Calculated properties

| formula | symmetry | functional | averaged La self-IFC [N/m] | averaged V self-IFC [N/m] | averaged O self-IFC [N/m] |
|---|---|---|---|---|---|
| VLaO4 | #88 | r2SCAN | 164 | 750 | 216 |